With rev-vdW-DF2, we obtain for SF6 (sulfur hexafluoride) (Im-3m) (6 GPa) (remark: doubtful) a hole mass (harmonic mean over directions) of 4.675 m_e.
Calculations on Hf4 S6 Se4 Zr1 (P3m1) with r2SCAN+D3(BJ) yield a hole mass (harmonic mean over directions) of 0.343 m_e.
With r2SCAN meta-GGA, we obtain for H6 K2 Pd1 (Fm-3m) (remark: doubtful) a hole mass (harmonic mean over directions) of 2.700 m_e.
Calculations on Se4 Te1 Zr1 (C2/m) ((100) biaxial strain, ε_∥ = +3%, ε_⊥ = 0) with v2-sregTM yield a hole mass (harmonic mean over directions) of 0.209 m_e.